We ran LDA on MnP-type ZrTe and found that its heat of formation is -1.0 eV per atom.

When In2SeS in Cm is calculated with rev-vdW-DF2, the heat of formation is -0.5 eV per atom.

When IrPt2Cu in Pmmm is calculated with HSE06, the heat of formation is 0.0 eV per atom.

We ran RPA@r2SCAN on TiCu3 in Fm-3m and found that its heat of formation is 0.0 eV per atom.

When ordered ZnSe0.5Te0.5 in P3m1 is calculated with HSE06 (remark: doubtful: it includes the strain energy of another functional's geometry), the heat of formation is -0.7 eV per atom.

We ran r²SCAN on LaYPd2 in P4/mmm and found that its heat of formation is -0.8 eV per atom.

We ran LDA on Ca3MoO6 in C2/m (remark: doubtful: it includes the strain energy of another functional's geometry) and found that its heat of formation is -3.0 eV per atom.

When Rh3In in I4/mmm is calculated with r2SCAN+rVV10, the heat of formation is -0.2 eV per atom.

When Cs5AuI4 in I4/mmm is calculated with PET-OMat-S (machine-learned potential), the heat of formation is -1.4 eV per atom.

When Mo2AlRh in I4/mmm is calculated with PBEsol, the heat of formation is -0.3 eV per atom.

We ran MACE-MPA-0+D3(BJ) (machine-learned potential) on Ca2Sb2O7 in C2/m and found that its heat of formation is -2.2 eV per atom.

When CaZn4Se5 in I-4m2 is calculated with r²SCAN, the heat of formation is -1.0 eV per atom.